DFT results

At the HSE level, Li_Hf in m-hafnia (total magnetization (μB): 2 for q = +1, 1 for q = 0) (remark: the same atoms are lower as another defect; such values missed their lab check) shows an energy of the effective phonon mode at charge +1, 1D configuration coordinate for the +1/0 transition of 32 meV, a reorganisation energy λ for q = 0, starting at the q = +1 equilibrium geometry of 1.49 eV, a SHR in charge state 0, from the geometry of charge state +1 of 34, an energy of the effective phonon mode at charge 0, 1D configuration coordinate for the +1/0 transition of 39 meV and an emission bandwidth at 0 K for electron capture by a center of charge +1 of 0.57 eV.